Task: estimate the r2SCAN result for MgPt2 (Fd-3m) (in the unit cell of MgNi2).
Answer: calculated bandgap 0.00 eV

Task: estimate the PBEsol+SOC result for CoMn (P3m1).
Answer: net spin moment 0.56 μB per atom

Task: estimate the PBEsol result for a sheet of TiSn3Se8 (remark: doubtful).
Answer: workfunction 5.70 eV

Q: What does PBEsol give for Zr3TiC2Ga2 (P3m1) (in the unit cell of Zr3TiC2Sn2)?
A: The bulk modulus B is 102 GPa.

Task: estimate the r2SCAN result for Cr8N (P42/mnm).
Answer: C33 504.2 GPa, C44 118.0 GPa, Hill-averaged Poisson ratio 0.303, longitudinal sound speed in the polycrystalline material 7.825 km/s, transverse wave speed cT in a polycrystalline solid 4.159 km/s and Debye temperature ΘD from the average sound velocity 625.8 K

Q: What does r²SCAN+D3(BJ) give for C28H15N5 (P-1) (at 2 GPa) (remark: doubtful: the cell isn't fully relaxed)?
A: The calculated bandgap is 0.00 eV.

Task: estimate the GLLB-SC result for β-tridymite silicon(IV) oxide (P63/mmc) (+1.2% shear, axes [1-100] and [0001]) (remark: doubtful).
Answer: hole effective mass (harmonic mean over directions) 1.770 mₑ

Task: estimate the rev-vdW-DF2 result for LuGaCl6 (C2) (on the lattice of InGaCl6).
Answer: strong-absorption onset (α = 10 μm⁻¹) 3.731 eV, reflectance R at λ = 589 nm 12.06 %, 589 nm refractive index 2.064, extinction coefficient at 589 nm 0.000, 193 nm refractive index 2.398 and extinction coefficient at 193 nm 1.031